First-principles data

r2SCAN+U gives monoclinic CrGaNa2O4 (P2/m) an atomic volume of 10 Å³/atom.
DFT (r2SCAN) gives Li5AsS4Br2 (Amm2) an electron effective mass m* of 1.40 mₑ.
DFT (r2SCAN) predicts that cubic IrTiVW (F-43m) has a reflectance (λ = 450 nm) of 64 %, a reflectance (λ = 550 nm) of 60 %, a reflectance (λ = 633 nm) of 63 % and a reflectance (λ = 650 nm) of 65 %.
r2SCAN+rVV10 gives monoclinic C2H3AgN6O2 (P21/c) a stiffness coefficient c46 of -0.4 GPa.
r2SCAN+rVV10 gives orthorhombic AlK2NaP2 (Ibam) an incompressibility K of 29.6 GPa.
DFT (r2SCAN) gives orthorhombic HfMoNb (Imma) a Mo–Mo nearest-neighbor distance of 2.67 Å, a closest Nb–Mo contact distance of 2.71 Å and a closest Hf–Mo contact distance of 3.15 Å.
DFT (r2SCAN) predicts that cubic FeMnNb2 (Fm-3m) has a mean Bader effective charge QB of Nb of 0.74 e, a mean Bader effective charge QB of Mn of -0.74 e and a mean Bader effective charge QB of Fe of -0.73 e.
DFT (r2SCAN) predicts that Sc12Fe6Sb (Im-3) has a net magnetic moment μ of 0.4 μB per atom.
r2SCAN+rVV10 shifted to the HSE06 gap predicts that trigonal CsKTe2Tl2 (P-3m1) has a theoretical blueshift of the absorption onset from the bandgap of 0.54 eV, a lowest photon energy with direct absorption coefficient α_dir ≥ 10 μm⁻¹ of 2.53 eV, an optical absorption coefficient for vertical transitions at a wavelength of 589 nm of 0.00 per μm and an ideal solar cell efficiency η (thickness L = 0.5 μm, direct absorption) of 11.8 %.
r2SCAN+U predicts that Sr2LaWO6 (P-1) has a net magnetic moment μ of 0.0 μB per atom.
DFT (r2SCAN) gives rhombohedral As2Fe12Ge3 (R32) a Vzz(Ge) of 5.64 ×10²¹ V/m², an asymmetry parameter η of the Ge EFG tensor of 0.40, a magnitude of CQ(Ge) of 26.7 MHz, a highest nuclear quadrupole resonance frequency of germanium of 4.40 MHz, a Vzz(As) of -3.07 ×10²¹ V/m² and an asymmetry parameter η of the As EFG tensor of 0.00.
r2SCAN shifted to the HSE06 gap predicts that Li2AgTiF8 (Cmmm) has a refractive index extrapolated to infinite wavelength of 1.67, an ε∞ of 2.79, a n(589 nm) of 1.75, an optical anisotropy Δn in the long-wavelength limit of 0.312, a birefringence at 589 nm of 0.463 and a reciprocal dispersive power of 6.1.